low quartz (silicon(IV) oxide), Mg–Mg defect pair (Mg_Si–Mg_Si), charge state -2 by r²SCAN -> Bader charge of O (one atom 3.3 Å from the defect's centre) -1.58 e, Bader charge of Si (one atom 3.4 Å from the defect's centre) 3.20 e, Bader charge of Si (one atom 3.5 Å from the defect's centre) 3.21 e, Bader charge of O (one atom 3.5 Å from the defect's centre) -1.64 e, Bader charge of Si (one atom 3.6 Å from the defect's centre) 3.21 e, Bader charge of Si (one atom 3.8 Å from the defect's centre) 3.21 e
m-hafnium(IV) oxide, S–C defect pair (S_O–C_O), 0 charge state, on two oxygen sites, the first with 3 hafnium neighbors at 2.04–2.14 Å, the second with 4 at 2.14–2.25 Å by r²SCAN -> Bader charge of O (one atom 2.9 Å from the defect's centre) -1.34 e, Bader charge of Hf (one atom 2.9 Å from the defect's centre) 2.53 e, Bader charge of O (mean over 2 atoms 3.3 Å from the defect's centre) -1.30 e, Bader charge of O (one atom 3.6 Å from the defect's centre) -1.34 e, Bader charge of O (one atom 3.7 Å from the defect's centre) -1.31 e, Bader charge of O (one atom 3.8 Å from the defect's centre) -1.30 e
monoclinic zirconium(IV) oxide (P2_1/c), substitutional Ge on the Zr site, charge 0, atom: O with 3 Zr at 2.06 to 2.12 Å, 2.9 Å from the defect by r²SCAN -> Bader charge of O (ground state) -1.30 e, change in the Bader charge of O (from the perfect crystal) 0.06 e
hydroxylated α-Al2O3(0001), with 15.3 bridging OH per nm², surface O atom (bonded to H and 2 Al, and to Hf of the adsorbate; donating 2 H bonds to O; level with the adsorbate-free surface's top heavy atom; one of 3 alike) beside intact adsorbed HfCl4, coverage 0.73 per nm² by r2SCAN on r2SCAN+rVV10 geometries -> Bader charge of O (ground state) -1.48 e, Bader charge of O (with the core hole, counting its charge) -0.94 e, range of the initial-state O 1s shifts over the like atoms (highest less lowest) 0.30 eV
indium gallium zinc oxide (InGaZnO4) (P2/m), H–Li defect pair (H_i–Li_Zn), 0 charge state, Ga and Zn arranged in ordered rows by r²SCAN -> Bader charge of O (one atom 3.6 Å from the defect's centre) -1.30 e, Bader charge of Zn (one atom 3.7 Å from the defect's centre) 1.32 e, Bader charge of O (one atom 3.8 Å from the defect's centre) -1.30 e, Bader charge of Ga (one atom 3.8 Å from the defect's centre) 1.92 e, Bader charge of O (one atom 5.0 Å from the defect's centre) -1.31 e